Simulation summary

When a (001)-oriented ferroelectric PbZr₀.₅Ti₀.₅O₃ film (P4mm) sandwiched between short-circuited iridium-terminated IrAl(001) electrodes (16 cation planes thick, ending in (Zr,Ti)O2 below and PbO above, ordered alloy, CsCl-type IrAl strained to fit the film, abrupt single-domain model, polarized away from the top interface, planes counted from the interface that the polarization points away from) is calculated with r²SCAN+rVV10 (remark: not checked against measurements; the electrode is strained by up to 5.7%), the density of states at the Fermi level in cation plane 7 is 6e-05 per eV per cation, the density of states at the Fermi level in cation plane 8 is 3.8e-06 per eV per cation, the density of states at the Fermi level in cation plane 9 is 1.9e-05 per eV per cation, the density of states at the Fermi level in cation plane 10 is 2.9e-05 per eV per cation, the density of states at the Fermi level in cation plane 11 is 0.00015 per eV per cation and the density of states at the Fermi level in cation plane 12 is 0.00074 per eV per cation.

We ran r²SCAN+rVV10 on a shorted capacitor of wurtzite AlN (0001) between Pt(111) electrodes (8 cation planes thick, fcc Pt strained to fit the film, abrupt single-domain model, with 1/3 N removed and 1/3 O added for each outermost cation at its top interface, polarized toward the top interface, planes counted from the interface that the polarization points away from) (remark: not checked against measurements; an electrode reconstructed) and found that its density of states at the Fermi level in cation plane 7 is 0.0023 per eV per cation and its density of states at the Fermi level in cation plane 8 is 0.012 per eV per cation.

When a short-circuited TiN(111)/Al₀.₆₇Sc₀.₃₃N(0001)/TiN(111) capacitor with a wurtzite film and Ti-terminated electrodes (8 cation planes thick, ordered alloy with zigzag chains of the rarer cation, rock-salt TiN strained to fit the film, abrupt single-domain model, polarized from bottom to top, with one added H atom in the top electrode, one per 55 Å², neutral cell, planes counted from the interface that the polarization points away from) is calculated with r²SCAN+rVV10 (remark: not checked against measurements; the electrode is strained by up to 5.6%), the density of states at the Fermi level in cation plane 7 is 0.0062 per eV per cation and the density of states at the Fermi level in cation plane 8 is 0.025 per eV per cation.

When a shorted metal/AlN/metal structure ((0001)-oriented wurtzite film, Ru(0001) electrodes) (8 cation planes thick, hcp Ru strained to fit the film, abrupt single-domain model, with 1 N added for each outermost cation at its top interface, polarized toward the top interface, planes counted from the interface that the polarization points away from) is calculated with r²SCAN+rVV10 (remark: not checked against measurements), the density of states at the Fermi level in cation plane 7 is 0.00095 per eV per cation and the density of states at the Fermi level in cation plane 8 is 0.0033 per eV per cation.

When a wurtzite Al₀.₆₇Sc₀.₃₃N(0001) thin-film capacitor with its top and bottom Rh(111) electrodes shorted together (8 cation planes thick, ordered alloy with zigzag chains of the rarer cation, fcc Rh strained to fit the film, abrupt single-domain model, polarized from bottom to top, with one N moved from the film's outermost layer into the electrode at the bottom interface, one per 83 Å², neutral cell, planes counted from the interface that the polarization points away from) is calculated with r²SCAN+rVV10 (remark: not checked against measurements), the density of states at the Fermi level in cation plane 7 is 0.011 per eV per cation and the density of states at the Fermi level in cation plane 8 is 0.034 per eV per cation.

We ran r²SCAN+rVV10 on an MFM capacitor at V = 0 (film: Pca21 HfO₂ (001), both electrodes: Zr (0001)) (8 cation planes thick, hcp Zr strained to fit the film, abrupt single-domain model, polarization counted from cubic fluorite, planes counted from the interface that the polarization points away from) (remark: not checked against measurements; the electrode is strained by up to 7.1%; an electrode reconstructed) and found that its density of states at the Fermi level in cation plane 7 is 0.026 per eV per cation and its density of states at the Fermi level in cation plane 8 is 0.24 per eV per cation.

When a ferroelectric o-phase (Pca21) Hf₀.₅Zr₀.₅O₂ (001) layer between two grounded N-terminated TiN (111) contacts (8 cation planes thick, ordered alloy, rock-salt TiN strained to fit the film, abrupt single-domain model, polarization counted from cubic fluorite, with 1 O removed for each outermost cation at its top interface, polarized toward the top interface, planes counted from the interface that the polarization points away from) is calculated with r²SCAN+rVV10 (remark: not checked against measurements; an electrode reconstructed), the density of states at the Fermi level in cation plane 7 is 0.011 per eV per cation and the density of states at the Fermi level in cation plane 8 is 0.11 per eV per cation.